compound	theory	result
R-3m Ba3P2O8(0001) on P-3m1 Ba5Nb4O15(0001)	r2SCAN+rVV10	ideal work of separation 1.37 J/m2; shortest interatomic distance across the interface 2.77 Å; interface dipole (ID) -0.521 eV
WC(10-10)/Nb3Au(110) junction	r2SCAN+rVV10	ideal work of separation 5.57 J/m2; shortest interatomic distance across the interface 2.04 Å; Φ(WC) − Φ(Nb3Au) 1.27 eV